Within r²SCAN, an O vacancy holding one H in amorphous In-Zn oxide (In:Zn = 1:3) (charge -1, with H bonded to Zn at 1.66 Å, In at 2.01 Å, and 2.53 Å from the nearest O) (remark: a learned potential made the glass; this method's wavenumbers just missed their lab check) is found to have a highest H vibrational frequency in the harmonic approximation of 1503 1/cm and a Q<sub>B</sub>(H) of -0.48 e. Within r²SCAN, interstitial H in amorphous InGaZnO4 (cooled at 270 K/ps) (charge -1, with H bonded to Zn at 1.70 Å, In at 1.78 Å, and 2.50 Å from the nearest O) (remark: a learned potential made the glass; this method's wavenumbers just missed their lab check) is found to have a highest H vibrational frequency in the harmonic approximation of 1777 1/cm and a Q<sub>B</sub>(H) of -0.42 e. one H atom captured in an O vacancy in a-InGaZnO_x (In:Ga:Zn = 5:1:6) (charge state +1, H bonded to two In atoms (1.73 and 2.20 Å), closest O 2.39 Å away from H) was studied in r²SCAN (remark: a learned potential made the glass; this method's wavenumbers just missed their lab check), where its highest H vibrational frequency in the harmonic approximation equals 1774 1/cm and its Q<sub>B</sub>(H) equals -0.39 e. Within r²SCAN, one H atom captured in an O vacancy in a-InGaZnO_x (In:Ga:Zn = 1:3:2) (defect of charge +1, H–Ga/Zn/Zn bond distances 1.62/2.16/2.18 Å, distance from H to the closest O atom 2.56 Å) (remark: a learned potential made the glass; this method's wavenumbers just missed their lab check) is found to have a highest H vibrational frequency in the harmonic approximation of 1656 1/cm and a Q<sub>B</sub>(H) of -0.47 e. Within r²SCAN, H interstitial in amorphous In-Zn-O (In:Zn = 2:1) (charge: -1, H–Zn bond: 1.64 Å, nearest O to H: 2.69 Å) (remark: a learned potential made the glass; this method's wavenumbers just missed their lab check) is found to have a highest H vibrational frequency in the harmonic approximation of 1438 1/cm and a Q<sub>B</sub>(H) of -0.45 e. H interstitial in amorphous In-Zn-O (In:Zn = 1:1) (H attached to both Zn (1.73 Å) and In (1.92 Å), 2.78 Å from the closest O, charge state q = -1) was studied in r²SCAN (remark: a learned potential made the glass; this method's wavenumbers just missed their lab check), where its highest H vibrational frequency in the harmonic approximation equals 1422 1/cm and its Q<sub>B</sub>(H) equals -0.45 e. H interstitial in amorphous In-Zn-O (In:Zn = 1:5) (q = -1, H bound to 3 Zn at 1.62/1.87/2.05 Å, closest H···O contact 2.69 Å) was studied in r²SCAN (remark: a learned potential made the glass; this method's wavenumbers just missed their lab check), where its highest H vibrational frequency in the harmonic approximation equals 1577 1/cm and its Q<sub>B</sub>(H) equals -0.43 e. H interstitial in 2:1:1 (In:Ga:Zn) amorphous In-Ga-Zn oxide (charge: -1, H–In bond: 1.75 Å, nearest O to H: 2.58 Å) was studied in r²SCAN (remark: a learned potential made the glass; this method's wavenumbers just missed their lab check), where its highest H vibrational frequency in the harmonic approximation equals 1677 1/cm and its Q<sub>B</sub>(H) equals -0.40 e. one H atom captured in an O vacancy in a-InGaZnO_x (In:Ga:Zn = 2:1:2) (H attached to both Ga (1.52 Å) and In (2.15 Å), 2.23 Å from the closest O, charge state q = -1) was studied in r²SCAN (remark: a learned potential made the glass; this method's wavenumbers just missed their lab check), where its highest H vibrational frequency in the harmonic approximation equals 2129 1/cm and its Q<sub>B</sub>(H) equals -0.39 e. an O vacancy holding one H in amorphous In-Ga-Zn oxide (In:Ga:Zn = 4:1:1) (charge +1, with H bonded to Ga at 1.69 Å, In at 2.08 Å, and 2.53 Å from the nearest O) was studied in r²SCAN (remark: a learned potential made the glass; this method's wavenumbers just missed their lab check), where its highest H vibrational frequency in the harmonic approximation equals 1419 1/cm and its Q<sub>B</sub>(H) equals -0.48 e. interstitial H in amorphous In-Zn oxide (In:Zn = 5:1) (charge -1, with H bonded to In at 1.87 Å, In at 1.92 Å, and 2.61 Å from the nearest O) was studied in r²SCAN (remark: a learned potential made the glass; this method's wavenumbers just missed their lab check), where its highest H vibrational frequency in the harmonic approximation equals 1615 1/cm and its Q<sub>B</sub>(H) equals -0.47 e. Within r²SCAN, one H atom captured in an O vacancy in a-InGaZnO_x (In:Ga:Zn = 1:2:1) (H attached to both Ga (1.61 Å) and In (2.02 Å), 2.67 Å from the closest O, charge state q = +1) (remark: a learned potential made the glass; this method's wavenumbers just missed their lab check) is found to have a highest H vibrational frequency in the harmonic approximation of 1742 1/cm and a Q<sub>B</sub>(H) of -0.47 e. an O vacancy holding one H in amorphous In-Ga oxide (In:Ga = 1:2) (charge +1, with H bonded to Ga at 1.56 Å, and 2.69 Å from the nearest O) was studied in r²SCAN (remark: a learned potential made the glass; this method's wavenumbers just missed their lab check), where its highest H vibrational frequency in the harmonic approximation equals 1883 1/cm and its Q<sub>B</sub>(H) equals -0.39 e. an O vacancy holding one H in amorphous In-Ga-Zn oxide (In:Ga:Zn = 5:1:3) (charge +1, with H bonded to In at 1.85 Å, In at 2.17 Å, and 2.79 Å from the nearest O) was studied in r²SCAN (remark: a learned potential made the glass; this method's wavenumbers just missed their lab check), where its highest H vibrational frequency in the harmonic approximation equals 1419 1/cm and its Q<sub>B</sub>(H) equals -0.47 e. an O vacancy capturing one H in amorphous In-Zn-O (In:Zn = 1:2) (H attached to both Zn (1.76 Å) and In (1.91 Å), 2.54 Å from the closest O, charge state q = -1) was studied in r²SCAN (remark: a learned potential made the glass; this method's wavenumbers just missed their lab check), where its highest H vibrational frequency in the harmonic approximation equals 1226 1/cm and its Q<sub>B</sub>(H) equals -0.48 e. an O vacancy holding one H in amorphous In-Ga-Zn oxide (In:Ga:Zn = 1:1:2) (charge -1, with H bonded to Zn at 1.70 Å, Zn at 1.75 Å, and 2.58 Å from the nearest O) was studied in r²SCAN (remark: a learned potential made the glass; this method's wavenumbers just missed their lab check), where its highest H vibrational frequency in the harmonic approximation equals 1339 1/cm and its Q<sub>B</sub>(H) equals -0.42 e.